spinel Fe2MnO4 (No. 227); r²SCAN; rigidity modulus μ of the isotropic aggregate: 62.6 GPa; Young's modulus (isotropic average): 167 GPa; aggregate Poisson's ratio: 0.337; elastic stiffness constant C11: 227 GPa; elastic stiffness constant C33: 227 GPa; elastic stiffness constant C44: 82.7 GPa